First-principles data

Compound & Symmetry & Case & Theory & Remark & Lattice strain perpendicular to the (100) planes [%] \\
\hline
Ni$_2$B & I4/mcm, no. 140 & -2% biaxial strain in the (100) plane & PBE & doubtful & 2.010 \\
NiCuAl & I4mm & -2% biaxial strain in the (100) plane & PBEsol & doubtful & 4.131 \\
BaPI & Cc, no. 9 & -1.2% biaxial strain in the (100) plane & PBEsol & - & 1.480 \\
ordered BaZr$_{0.5}$Ti$_{0.5}$O$_3$ & Amm2, no. 38 & +2% biaxial strain in the (100) plane & PBE & - & -1.279 \\
α-BeCl$_2$ & Ibam, no. 72 & +1% biaxial strain in the (100) plane & r²SCAN+D3(BJ) & - & -0.687 \\
Ta3VO10 & Pm & -0.75% biaxial strain in the (100) plane & PBEsol & - & 0.530 \\